Calculated properties

mBJ predicts that BiCdIO2 (I4mm) has an energy at which optical absorption first reaches 10 per micrometre of 3.624 eV, a reflectance at 589 nm of 16.91 %, a refractive index n (λ = 589 nm) of 2.397, a k (589 nm) of 0.000, a refractive index n (λ = 193 nm) of 2.133 and a k (193 nm) of 1.476. optB88-vdW gives MgO2 (Pa-3) a volume of 9.8 Å³/atom. PET-OMat-S (machine-learned potential) predicts that CGaNb2 MAX phase (P63/mmc) (remark: without LO-TO splitting) has a highest optical phonon frequency at Γ of 630 cm-1. PET-OMat-S (machine-learned potential) predicts that Ge2SiSn2 (R3m) has a frequency of the lowest Γ-point optical mode (negative values denote imaginary frequencies) of 28.61 cm-1.